Calculated properties

[GGA-PBE] tetragonal Ba2CoNbO6 [P4/mmm]: net magnetization = 0.30 Bohr magnetons per atom